DFT results

compound	space group	functional	result
tetragonal Pd$_{4}$SO$_{3}$	I-42m	PET-OMAD-S (machine-learned potential)	arithmetic mean of the Voigt and Reuss shear moduli 29.61 GPa; polycrystalline Young's modulus (Hill) 83.23 GPa; highest Γ-point phonon frequency of the simulation cell 559.1 cm^-1; PdO–PdS mixing energy (P42/mmc endmembers as reference) 38.51 meV atom⁻¹; Poisson's ratio (Hill) 0.405; polycrystalline P-wave velocity 4.909 km s⁻¹
orthorhombic PtAuCuZn	Pmmm	SevenNet-l3i5 (machine-learned potential)	arithmetic mean of the Voigt and Reuss shear moduli 40.53 GPa; polycrystalline Young's modulus (Hill) 111.8 GPa; Poisson's ratio (Hill) 0.379; polycrystalline P-wave velocity 3.782 km s⁻¹; speed of sound (shear waves, polycrystal) 1.667 km s⁻¹; Debye temperature (elastic) 228.0 K
Ba3O2Te	P-3m1	MACE-MPA-0 (machine-learned potential)	arithmetic mean of the Voigt and Reuss shear moduli 18.40 GPa; polycrystalline Young's modulus (Hill) 48.54 GPa; C$_{11}$ 62.33 GPa; C$_{12}$ 37.10 GPa; C$_{13}$ 31.83 GPa; C$_{33}$ 75.64 GPa
orthorhombic TiNbGe	Ima2	MACE-MPA-0 (machine-learned potential)	arithmetic mean of the Voigt and Reuss shear moduli 78.10 GPa; polycrystalline Young's modulus (Hill) 204.3 GPa; Poisson's ratio (Hill) 0.308; polycrystalline P-wave velocity 6.260 km s⁻¹; speed of sound (shear waves, polycrystal) 3.298 km s⁻¹; Debye temperature (elastic) 431.7 K